Formula, Symmetry, Case, Method, Remark, Result
CuSiO3, #51, "Mo substituting for Cu (MoCu), 1 of 6 replaced", r²SCAN+rVV10, not the ground state, total magnetic moment per cell 7 μB
mcbirneyite (Cu3V2O8), -, "Bi substituting for Cu (Bi_Cu) (4-fold site), 1 of 6 replaced", GAM, "doubtful: the moment doesn't fit the electron count, so bands are partly filled on this k-mesh", total magnetic moment per cell 3.14 μB; max. atomic spin moment m_s 0.471 μB